Within PBE, O4 Pb1 Si1 in I4<sub>1</sub>md is found to have a formation energy per atom of -1.5 eV per atom.
Au1 In1 S1 Te1 in I2<sub>1</sub>2<sub>1</sub>2<sub>1</sub> was studied in PET-OMat-S (machine-learned potential), where its formation energy per atom equals -0.2 eV per atom.
La3 N3 O4 Ti2 in Immm was studied in MACE-MPA-0 (machine-learned potential), where its formation energy per atom equals -2.6 eV per atom.
IrNi3Si8 in Cmmm was studied in MACE-MPA-0 (machine-learned potential), where its formation energy per atom equals -0.4 eV per atom.
Cu6AlGa in Pmm2 was studied in r2SCAN+D3(BJ) (remark: doubtful: it includes the strain energy of another functional's geometry), where its formation energy per atom equals -0.2 eV per atom.
Within PBE, Al2 Ga1 O6 Sc1 in P-3m1 is found to have a formation energy per atom of -2.8 eV per atom.
CaFeV3O10 in P-1 was studied in PBE+U, where its formation energy per atom equals -2.4 eV per atom.
Within PET-OMat-S+D3(BJ) (machine-learned potential), Br1 Cs1 I2 Pb1 in Pmmm (started as P21/m) is found to have a formation energy per atom of -1.3 eV per atom.